Within LAK on r²SCAN geometries, an O atom (neighbours Ga at 1.89 Å (which has 4 O), Ga at 1.90 Å (4 O), Ga at 2.10 Å (4 O); 3.03 Å from the defect) at an O vacancy (charge +1; the missing O was bonded to 3 Ga; nearest metals Ga at 1.5 Å, Ga at 1.9 Å, Ga at 2.2 Å, Ga at 3.2 Å and Ga at 3.6 Å) in amorphous Ga-Zn oxide (Ga:Zn = 5:1) (remark: a learned potential made the glass; this form is never the stable one in HSE06) is found to have a site-projected s spin magnetisation (PAW sphere) of 0.009 electrons and a p contribution to the atom's net spin in its projector augmented-wave (PAW) sphere of 0.061 electrons. Aluminum interstitial at the 90-degree Si-core basal-plane Shockley partial in SiC [P63mc] (4H polytype, Burgers vector 1/3⟨1-100⟩, line along ⟨11-20⟩, glide plane (0001), core structure: glide set, with the double-period reconstruction, one defect per 12.3 Å of line) was studied in HSE06 on r²SCAN geometries (remark: the same calculation in r2SCAN missed its lab check in Si), where its dislocation binding energy with the Fermi level at the middle of the band gap, positive if attractive, defect charge +3 in the bulk and +1 at the dislocation core equals 1.77 eV, its Eb to the dislocation (q = +3, Eb > 0 attractive) equals 0.98 eV, its Eb to the dislocation (q = +1, Eb > 0 attractive) equals 2.98 eV and its Eb to the dislocation (q = 0, Eb > 0 attractive) equals 3.90 eV. Within transition-state theory on r²SCAN+rVV10, the reaction O-H* + HfCp2Me2 → O-Hf(C5H5)2Me* + CH4 (HfCp2Me2 = bis(cyclopentadienyl)dimethylhafnium) at a full inhibitor layer of butylphosphonic acid (bound by BuPO3H2 + OH* → PC4H10O3* + H2O; 3.4 per nm²), less one molecule per cell, on a-SiO2 with an OH site density of 4.1 sites/nm² (in-plane cell area 1.45 nm², pressure of the gas 10 Pa) (remark: not checked against measurements; a higher saddle may lie on the way; one patch of a glass that a learned potential made; the slab has a lower form; with estimated vibrations) is found to have a log10 of the forward prefactor in s⁻¹ at 250 °C, with the adsorbed state as the initial state of 10.4 and a log10 of the surface reaction rate constant relative to the adsorbed state, k in s⁻¹, T = 250 °C of 2.7. the aqueous cleavage of the Ge-H bond of GeH(GeH3)2-H (a cluster model of germanium) by OH⁻ (3 further explicit waters, etchant at 1 mol/L, direct path with no adduct) was studied in r²SCAN-D4/SMD//B3LYP-D4 (remark: this method missed its lab check; rough, as its top isn't a saddle; ωB97M-V's barriers for Ge and SiGe are far above those from measured etch rates), where its largest free energy barrier at 25 °C measured from the reactants or any preceding minimum equals 124.5 kJ mol⁻¹ and its common logarithm of the transition-state theory (TST) rate per bond per second in 1 molar etchant at 25 °C equals -9.0. Sn-site vacancy in a freestanding two-dimensional SnO monolayer was studied in dielectric-dependent range-separated hybrid r²SCAN, where its highest stable charge state equals 1 e and its lowest thermodynamically stable charge state equals -2 e. polar orthorhombic (Pca21) ZrO2 with Sr on 9.38% of the cation sites and compensating vacancies on 4.69% of the O sites (stress-free, one quasi-random Zr29Sr3O61 cell, single domain, axis 1 the long one and 3 along the polarization as counted from fluorite) was studied in r²SCAN+rVV10 (remark: not checked against measurements), where its piezoelectric charge coefficient (d33) equals -4.5 pm/V, its piezoelectric charge coefficient (d31) equals 4.8 pm/V, its piezoelectric charge coefficient (d32) equals -3.9 pm/V, its piezoelectric charge coefficient (d15) equals 7.3 pm/V, its piezoelectric charge coefficient (d24) equals 11.9 pm/V and its substrate-clamped piezoelectric response d33,f along c equals -4.10 pm/V. Mo(CO)6 adsorbed on a full inhibitor layer of benzotriazole (bound by benzotriazole → C6H5N3*; 2.0 per nm²), less one molecule per cell, on bare W(110) (1.48 nm² cell) was studied in rev-vdW-DF2//r²SCAN+rVV10 (remark: not checked against measurements), where its energy of molecular adsorption, with negative values meaning bound equals -0.40 eV. Within r²SCAN, a-ZrO2/a-Al2O3 interface with a nearby oxygen vacancy (at a depth of 5.6 Å in amorphous ZrO2 from interface 2, 3-fold coordinated by Zr) (remark: one site in one model; a nearby site is lower; a lower state of another sort isn't counted; the defect moves or rebonds away from this site; includes a wider rearrangement of the stack; not converged with the cell's size; a lower structure may be missing; the same calculation in HSE06 missed its lab check) is found to have a Fermi level above the amorphous ZrO2 VBM at which charge states +2 and +1 have equal formation energy of 2.27 eV. Within DLPNO-CCSD(T)/CBS//B3LYP-D4 plus ωB97M-V/SMD solvation, the HF-aided reaction of liquid water with SiH(SiH3)2-Cl (a cluster model of silicon after a halogen etch) that breaks the Si-Cl bond (associative pathway, 3 additional explicit waters, etchant concentration 1 mol/L) (remark: this method missed its lab check; the change with temperature is unreliable; rough, as its top isn't a saddle) is found to have a common logarithm of the transition-state theory (TST) rate per bond per second in 1 molar etchant at 80 °C of 4.0. The reaction [C4H9S]* + Ru(tmm)(CO)3 → [C4H9S]Ru(tmm)(CO)2* + CO (Ru(tmm)(CO)3 = tricarbonyl(trimethylenemethane)ruthenium) at a full inhibitor layer of butanethiol (bound by BuSH → C4H9S* + ½ H2; 6.1 per nm²), less one molecule per cell, on clean (111) surface of copper (1.48 nm² supercell) was studied in r²SCAN+rVV10 (remark: not checked against measurements), where its reaction energy with the products still adsorbed, referenced to the separated reactants equals 1.28 eV and its energy of the separated products relative to the separated reactants equals 1.83 eV. Within HSE06, O-deficient site (V_O) with 2 H added, close to the a-HfO2/a-SiO2 interface (0.3 Å deep in a-HfO2, measured from interface 1) (remark: one site in one model) is found to have a spin-only total magnetic moment of the supercell, charge state -2 of 0.00 μ_B. MoF6 adsorbed on Cu2O(100) surface bearing 5.6 bridging OH groups per nm², representing the native oxide of copper (1.43 nm² supercell) was studied in rev-vdW-DF2//r²SCAN+rVV10 (remark: not checked against measurements; a structure isn't fully relaxed; an electron probably moves on adsorption; the adsorbed molecule is an ion), where its energy of molecular adsorption, with negative values meaning bound equals -1.12 eV. the gas-phase dissociative ionization e⁻ + MoOFCl → MoOCl + F⁺ + 2 e⁻ was studied in CCSD(T)//ωB97X-D3(BJ) (remark: not checked against measurements; some of this molecule's thresholds have a large triples correction), where its Eth (thermochemical, 0 K) equals 22.91 eV. Within ωB97M-V//ωB97X-D3(BJ), gaseous Co(MeCp) (name: (methylcyclopentadienyl)cobalt) is found to have a GS spin multiplicity of 3. V_O + H near the interface of a-Al2O3 on a-InGaZn4O7 (0.1 Å deep in a-Al2O3, measured from interface 1) was studied in HSE06 (remark: one site in one model; a nearby site is lower; a lower state of another sort isn't counted; a lower structure may be missing; the passivant doesn't stay bonded at the defect; includes a wider rearrangement of the stack; not checked against measurements), where its reaction energy of passivation with H2 as the atomic reservoir, EF at midgap of amorphous InGaZn4O7 (negative if exothermic) equals -0.91 eV. An O atom (neighbours Zn at 1.87 Å (which has 4 O), Zn at 1.91 Å (4 O), In at 2.03 Å (5 O); 3.4 Å from the defect) at an O vacancy holding one H (charge -1; as H on metal; the missing O was bonded to 2 In and 2 Zn; nearest metals Zn at 2.0 Å, In at 2.1 Å, In at 2.3 Å, Zn at 2.4 Å and Ga at 2.7 Å) in In-Ga-Zn oxide (amorphous, 2:1:2 metal atomic ratio) was studied in HSE06 on r²SCAN geometries (remark: such values missed their lab check; a learned potential made the glass; it may ionize in a larger cell; metals trap two of the electrons, and in HSE06 such forms are almost never as stable as charge +1), where its C_Q (e²qQ/h) of ¹⁷O equals 4.11 MHz and its quadrupole asymmetry parameter η equals 0.60. A Co substitutional on Si in Si2ON2 [Cmc21] was studied in HSE06 (remark: this method missed its lab check), where its maximum stable charge state equals 1 e and its lowest stable defect charge state equals -2 e. the gas-phase dissociative ionization e⁻ + TiCl4(SMe2) → TiCl3(SMe2)⁺ + Cl + 2 e⁻ was studied in PBE0-D3(BJ)//ωB97X-D3(BJ) (remark: not checked against measurements), where its Eth (thermochemical, 0 K) equals 10.41 eV. the gas-phase reaction [AlH2(SH)]2 → 2 AlH2(SH) was studied in CCSD(T)//PBE0-D3(BJ) (remark: not checked against measurements), where its dissociation enthalpy (T = 298 K) equals 153.2 kJ mol⁻¹. An O atom (neighbours Ga at 1.83 Å (which has 4 O), Zn at 1.93 Å (4 O), In at 2.22 Å (6 O)) in In-Ga-Zn oxide (amorphous, 1:1:4 metal atomic ratio) (defect-free quenched configuration #4, spectral broadening 1 eV, measured ZnO peak used as the energy calibration standard) was studied in LAK with a full core hole on r²SCAN geometries (remark: such values missed their lab check; a learned potential made the glass), where its O K-edge onset energy (σ = 0.25 Mb) equals 531.64 eV, its center of mass of the O K-edge XAS spectrum between 528 and 548 eV equals 538.36 eV, its location of the 1st of 4 maxima in the O K-edge absorption cross-section equals 533.7 eV, its position of the 2nd of 4 oxygen K-edge absorption peaks equals 536.6 eV, its energy of the 3rd of 4 absorption maxima at the oxygen K edge equals 538.8 eV and its E_peak (O K-edge XAS, peak 4 of 4) equals 544.4 eV. gaseous Hf(NMe2)(OMe) (name: (dimethylamido)(methoxo)hafnium) was studied in PBE0-D3(BJ)//ωB97X-D3(BJ) (remark: not checked against measurements), where its vertical ionization energy equals 6.10 eV and its adiabatic ionization energy equals 5.74 eV. Within TASK on r²SCAN+rVV10 geometries, a short-circuited Ta(111)/wurtzite AlN(0001)/Ta(111) capacitor (tFE = 8 cation layers, Ta (bcc) strained to the FE, abrupt interfaces, single domain) (remark: the same calculation in r2SCAN+rVV10 missed its lab check; an electrode reconstructed; includes any change in the interface's bonding) is found to have a change in the interfacial barrier EC − EF on ferroelectric switching (P away from minus toward the electrode) of -0.16 eV. A C substitutional on O paired with an In substitutional on Hf in m-HfO2 (charge state +3, 3-fold coordinated O site, C1 symmetry) was studied in PBEsol at r²SCAN's lattice (remark: the structure may be metastable in r2SCAN), where its interatomic distance d_C–O from the defect C, averaged over 3 adjacent O atoms equals 1.415 Å. The ligand transfer F* + SiCl2(CH3)2 → Cl* + SiFCl(CH3)2, which hands Cl to a top Al atom (originally bonded to 5 F) on α-AlF3(01-12) (CN = 5 site) (1.92 nm² surface cell) was studied in ωB97M-V//r²SCAN+rVV10 (remark: not checked against measurements), where its ΔE_ads before reaction (negative if bound) equals -1.00 eV and its reaction energy before product desorption, relative to the separated reactants equals -1.21 eV.